First-principles data

cubic Co2MnSi(110) with a tetragonal CoPt(001) overlayer by r2SCAN+rVV10 → work of separation 4.42 J/m2, shortest interatomic distance across the interface 2.32 Å, work function difference (CoPt minus Co2MnSi) -0.38 eV